Bi₂FeBa₃O₉ in No. 164, 3 GPa by r²SCAN -> lattice constant a 5.900 Å, lattice constant c 7.253 Å, density 7.821 g/cm³, mean distance to the nearest neighbour 2.232 Å, shortest distance from Fe to its first shell of neighbours 1.998 Å, longest distance from Fe to its first shell of neighbours 1.998 Å